The reaction EtOH → OEt* + H* (by O-H scission, opening one of the surface's Si-O bonds; EtOH = ethanol) on methylated amorphous SiO2 with 2.8 × 10¹⁴ Si-CH3/cm² and 1.4 × 10¹⁴ OH/cm² (SiOCH model) (1.45 nm² supercell, gas pressure 10 Pa) was studied in transition-state theory on ωB97M-V//r2SCAN+rVV10 (remark: r2SCAN+rVV10 missed its lab check on sticking probabilities; one patch of a glass that a learned potential made; the slab may have a lower form), where its Arrhenius activation energy of the reaction from the adsorbed state (250 °C) equals 0.87 eV, its log10 of the rate constant of the reaction from the adsorbed state in s⁻¹ (250 °C) equals 3.3, its log10 of the reverse rate constant in s⁻¹ (250 °C) equals 3.2 and its log10 of the forward rate per site in s⁻¹, ignoring the reverse reaction (250 °C) equals -2.3.
The reaction Ru(dmbd)(CO)3 → Ru(dmbd)(CO)2* + CO (Ru(dmbd)(CO)3 = tricarbonyl(2,3-dimethylbutadiene)ruthenium) on amorphous Si3N4 surface with 4.3 NH2 nm⁻² and 4.3 NH nm⁻² (1.16 nm² supercell, gas pressure 10 Pa) was studied in transition-state theory on HSE06-D3(BJ)//r2SCAN+rVV10 (remark: r2SCAN+rVV10 missed its lab check on sticking probabilities; its edge-sharing tetrahedra may be unusually reactive; one patch of a glass that a learned potential made; the slab has a lower form), where its Arrhenius activation energy of the reaction from the adsorbed state (250 °C) equals 1.89 eV, its log10 of the rate constant of the reaction from the adsorbed state in s⁻¹ (250 °C) equals -4.6, its log10 of the reverse rate constant in s⁻¹ (250 °C) equals 1.9 and its log10 of the reaction probability per collision (250 °C) equals -15.0.